formula, space group, method, result
RbK2GdCr2O8, C2, r2SCAN+U, volume 16.6 Å³ per atom
orthorhombic Cr2SeSBr2, Pmm2, r2SCAN+rVV10, magnetisation 0.51 T
tetragonal strontium rhodium tin antimonide (Sr2Rh4Sn3Sb), P-4m2, r²SCAN, resistivity times mean free path along worst axis 56.3 ×10⁻¹⁶ Ω m²
C15H16ClCuN3O2, P-1, r2SCAN+rVV10, mean Bader charge (N) -0.98 e; mean Bader charge (H) 0.10 e; mean Bader charge (Cu) 1.12 e; mean Bader charge (C) 0.22 e; mean Bader charge (O) -1.19 e; mean Bader charge (Cl) -0.68 e
tetragonal intermetallic Y2ScMg3, P4/mmm, r²SCAN, width of hyperbolic range 0.00 eV; mean interband ε2 from 800 to 2500 nm 21
tetragonal lanthanum silver nitride (La3AgN3), P4/mmm, r²SCAN, permittivity at 633 nm (ε1) 5.3; permittivity at 633 nm (ε2) 4.3
orthorhombic intermetallic BaPtCuAl5, Imm2, r²SCAN, colour CIELAB (L*) 80; colour CIELAB (a*) 0.00; colour CIELAB (b*) -2; colour CIELAB (C*) 2
tetragonal lanthanum palladium zinc germanide (LaPdZnGe2), I-4m2, r²SCAN, reflectance (450 nm) 52 %; reflectance (550 nm) 49 %; reflectance (633 nm) 48 %; reflectance (650 nm) 49 %
monoclinic lithium silver chloride (Li5AgCl6), C2/m, r²SCAN, electron density of states mass 0.59 m_e; effective density of conduction states at 300 K 1.1e+19 per cm³; distance to the next conduction band 1.47 eV; hole mass 1.7 m_e; hole density of states mass 2.3 m_e; effective density of valence states at 300 K 9e+19 per cm³
trigonal CsPtTeO6, P312, r²SCAN, bulk modulus 56 GPa
monoclinic sodium silver plutonium bromide (NaAgPuBr5), C2/c, r2SCAN+U, "band centre from the valence band top (filled shells, Br 4p) -2.15 eV"
orthorhombic BiN2F5, Immm, r2SCAN+rVV10, energy above hull 62 meV/atom; cohesive energy 3.54 eV/atom; density 4.04 g/cm³; formation energy with spin-orbit coupling -1.408 eV/atom